DFT results

Calculations on tetragonal V5WRu4(110) surface (space group P4/mmm, No. 123) (d_slab = 6.3 Å) with HSE06 yield a DOS near EF (about ±0.2 eV) of 0.581 states/eV per atom.
With r²SCAN, we obtain for a (11-20) film of KTl (about 11 Å thick, with In for the outermost Tl) a DOS near EF (about ±0.2 eV) of 0.531 states/eV per atom.
Calculations on LaScPd2Ga2 (space group P-3m1) with HSE06 yield a DOS near EF (about ±0.2 eV) of 0.559 states/eV per atom.
Calculations on tetragonal AgAl (space group P4/mmm, No. 123) with HSE06 yield a DOS near EF (about ±0.2 eV) of 0.308 states/eV per atom.
With PBEsol, we obtain for tetragonal Ti4Ga5Sn(110) surface (space group P4/m, No. 83) (d_slab = 4.5 Å) a DOS near EF (about ±0.2 eV) of 1.380 states/eV per atom.
With PBEsol, we obtain for cubic CoNiZnGe (space group F-43m, No. 216) a DOS near EF (about ±0.2 eV) of 0.704 states/eV per atom, a mean Fermi velocity ⟨vF⟩ of 3.735 10⁵ m/s, a spin polarization ratio near the Fermi energy of -24.41 %, a Hill shear modulus of 30.11 GPa, an isotropic Young's modulus in the Voigt–Reuss–Hill (VRH) scheme of 85.71 GPa and a C11 of 187.9 GPa.
With r²SCAN, we obtain for rhombohedral RhPtCu2(11-20) surface (space group R3m, No. 160) (d_slab = 5.3 Å) a DOS near EF (about ±0.2 eV) of 1.113 states/eV per atom.
Calculations on a (110)-oriented film of Sr5MgIn4 (about 9 Å thick, with aluminum in place of the outermost indium) with r²SCAN yield a DOS near EF (about ±0.2 eV) of 0.719 states/eV per atom.
With PBEsol, we obtain for a (0001)-oriented film of Co (≈10-Å-thick layer) a DOS near EF (about ±0.2 eV) of 0.952 states/eV per atom, a spin polarization ratio near the Fermi energy of -66.89 % and a largest local magnetic moment (spin contribution) of 1.663 μ_B.
With r²SCAN, we obtain for tetragonal Hf4CuZn3 (space group P4/mmm, No. 123) a DOS near EF (about ±0.2 eV) of 0.757 states/eV per atom.
Calculations on the (101) surface of Nb5Ga3 (space group I4/mcm) (9.0 Å film) with HSE06 yield a DOS near EF (about ±0.2 eV) of 0.649 states/eV per atom.
With BEEF-vdW, we obtain for the (100) surface of Ti2NbGe2 (space group P4/mbm) (6.8 Å film) a DOS near EF (about ±0.2 eV) of 1.132 states/eV per atom.